Computed values

[r²SCAN+rVV10] glassy TaTiHfOx (Ta:Ti:Hf = 54:36:10) (remark: a learned potential made the glass): density = 6.698 g/cc, Young's modulus of elasticity = 94.6 GPa, average coordination number of the cations = 5.65, bond length averaged over all bonds = 1.966 angstrom, formation energy = -3.17 eV atom⁻¹
[r²SCAN+rVV10] glassy HfSrAlOx (Hf:Sr:Al = 63:27:10) (remark: a learned potential made the glass): density = 7.427 g/cc, Young's modulus of elasticity = 106 GPa, average coordination number of the cations = 6.12, bond length averaged over all bonds = 2.217 angstrom, formation energy = -3.60 eV atom⁻¹